First-principles data

When a full inhibitor layer of butylphosphonic acid (bound by BuPO3H2 → PC4H10O3* + ½ H2) on bare W(110) (1.48 nm² cell, 5.4 molecules per nm²) is calculated with RPBE//r²SCAN+rVV10 (remark: r2SCAN+rVV10 missed its lab check on layers' densities and losses; its electronic state is in doubt), the mean reaction energy per molecule is -0.63 eV and the reaction energy of putting back the most weakly held molecule is 1.06 eV.
We ran optB88-vdW//r²SCAN+rVV10 on a full inhibitor layer of ethanol (bound by EtOH → C2H5O* + H*, opening a bond of the surface) on methylated amorphous SiO2 with 2.8 Si-CH3/nm² and 1.4 OH/nm² (model of SiOCH) (A = 1.45 nm², θ = 3.4 molecules nm⁻²) (remark: r2SCAN+rVV10 missed its lab check on layers' densities and losses; one patch of a glass that a learned potential made; sensitive to the site; the slab may have a lower form; this layer may not form) and found that its mean reaction energy per molecule is -0.93 eV and its reaction energy of putting back the most weakly held molecule is -0.86 eV.